Simulation summary

| Crystal | Symmetry | System | Theory | Calculated minimum direct band gap [eV] |
|---|---|---|---|---|
| monoclinic O4PtSi2 | No. 14 | uniaxial strain ∥ [100]: -2% | LAK | 1.463 |
| orthorhombic MoO12W3 | No. 25 | under an applied pressure of 12 GPa | rev-vdW-DF2 | 0.360 |
| Al6Se5S | P3m1 | -1.5% biaxial strain in the (0001) plane | DFT (LDA) | 2.355 |
| monoclinic C7H3F2P | No. 11 | - | HISS+SOC | 3.935 |